Calculated properties

We ran PET-OMat-S (machine-learned potential) on neutral V_Ga in trigonal Cu2ScGaO4 (P-3m1) (32-atom simulation cell, with respect to the elemental phases) and found that its E_form is 6.3 eV.